DFT results

Q: What does r²SCAN give for trigonal Cd3SeTe2 (P3m1) (P3m1 order with 33% unlike pairs) (remark: doubtful: it includes the strain energy of another functional's geometry)?
A: The energy of formation is -0.60 eV/atom.

Q: What does SCAN give for trigonal As3GaIn2 (P3m1) (P3m1 order with 17% unlike pairs) (remark: doubtful: it includes the strain energy of another functional's geometry)?
A: The energy of formation is -0.30 eV/atom.

Q: What does MACE-MPA-0 (machine-learned potential) give for monoclinic C3Nb4Ta2 (C2/m) (C2/m order with 50% unlike pairs)?
A: The energy of formation is -0.56 eV/atom.

Q: What does PBE give for monoclinic BiLiO6TiZr (Cm)?
A: The energy of formation is -2.49 eV/atom.

Q: What does PBE give for Ag3CdNiSe4 (P-43m)?
A: The energy of formation is -0.07 eV/atom.

Q: What does PBE give for rhombohedral KSbO3 (potassium metaantimonate) (R-3) (remark: doubtful: it includes the strain energy of another functional's geometry)?
A: The energy of formation is -1.37 eV/atom.

Task: estimate the r2SCAN+D3(BJ)-ATM result for trigonal Al2AsInP2 (P3m1).
Answer: energy of formation -0.56 eV/atom

Q: What does LDA give for orthorhombic Mo3Se8W (Pmm2) (remark: doubtful: it includes the strain energy of another functional's geometry)?
A: The energy of formation is -0.69 eV/atom.

Q: What does LDA give for hexagonal SiO2 (silicon(IV) oxide) (P6322) (remark: doubtful: it includes the strain energy of another functional's geometry)?
A: The energy of formation is -3.13 eV/atom.
In the lab, SiO2 (alpha, P3121) shows a formation enthalpy of -910.94 kJ/mol (298 K).

Q: What does MACE-MPA-0 (machine-learned potential) give for rhombohedral Al2B2S7Sr (R32)?
A: The energy of formation is -0.88 eV/atom.

Task: estimate the LDA result for IrCoSi2 (Pmc21) (remark: doubtful: it includes the strain energy of another functional's geometry).
Answer: energy of formation -0.70 eV/atom

Task: estimate the PBE result for HfC (P63mc).
Answer: energy of formation -0.46 eV/atom
In experiments on HfC (B1, Fm-3m), the formation enthalpy is -230.3 kJ/mol (298 K).

Q: What does PBEsol give for hexagonal Ge6Ta3V7 (P-62m)?
A: The energy of formation is -0.43 eV/atom.

Task: estimate the PBE result for orthorhombic Si2TaTi (Cmmm).
Answer: energy of formation -0.38 eV/atom

Q: What does LDA give for rhombohedral InO4ScZn (R3m)?
A: The energy of formation is -2.52 eV/atom.

Task: estimate the PBEsol result for Ba2RuSnO6 (P4/mmm).
Answer: energy of formation -2.06 eV/atom

Q: What does PBEsol give for cubic MnSi (manganese silicide) (F-43m) (remark: doubtful: it includes the strain energy of another functional's geometry)?
A: The energy of formation is 0.88 eV/atom.
In the lab, MnSi (P213) shows a formation enthalpy of -14.48 kcal/mol (298 K).

Q: What does PET-OMat-S (machine-learned potential) give for PdNi2 (I4/mmm)?
A: The energy of formation is 0.03 eV/atom.

Task: estimate the WC result for tetragonal Be2CaGe2 (P4/nmm) (remark: doubtful: it includes the strain energy of another functional's geometry).
Answer: energy of formation -0.34 eV/atom

Q: What does LDA give for PdAuSn8 (C222)?
A: The energy of formation is -0.20 eV/atom.

Task: estimate the LDA result for tetragonal Fe5Ni2Pd2Pt (P4mm) (remark: doubtful: it includes the strain energy of another functional's geometry).
Answer: energy of formation 0.03 eV/atom

Q: What does PET-OMat-S (machine-learned potential) give for tetragonal Co4RuSi10 (I4/mmm)?
A: The energy of formation is -0.41 eV/atom.

Task: estimate the r2SCAN+rVV10 result for trigonal Ge3SiSn2 (P3m1).
Answer: energy of formation 0.11 eV/atom

Q: What does optB88-vdW give for monoclinic Al2BGa3N6 (Cm) (remark: doubtful: it includes the strain energy of another functional's geometry)?
A: The energy of formation is -0.93 eV/atom.

Q: What does PBE give for rhombohedral Ge2HfNb (R-3m)?
A: The energy of formation is -0.35 eV/atom.

Q: What does r²SCAN give for hexagonal SiC (carborundum) (P-6m2)?
A: The energy of formation is 1.12 eV/atom.
As measured, SiC (β, cubic, F-43m) has a formation enthalpy of -65.3 kJ/mol, or -0.338 eV/atom (298 K).

Task: estimate the PET-MAD-S 1.6 (machine-learned potential) result for monoclinic Al2GaInN4 (Cm).
Answer: energy of formation -0.97 eV/atom

Q: What does SevenNet-0 (machine-learned potential) give for Mg2CdCaS4 (Cm)?
A: The energy of formation is -1.32 eV/atom.

Q: What does SCAN give for cubic AlLaO6PbTi (F-43m)?
A: The energy of formation is -3.15 eV/atom.

Task: estimate the rSCAN result for GeSi3C (R3m) (remark: doubtful: it includes the strain energy of another functional's geometry).
Answer: energy of formation 0.37 eV/atom

Q: What does PBEsol give for orthorhombic CoCu3 (Cmmm)?
A: The energy of formation is 0.13 eV/atom.

Q: What does PBE give for tetragonal Ag2AlGaS4 (I-4)?
A: The energy of formation is -0.64 eV/atom.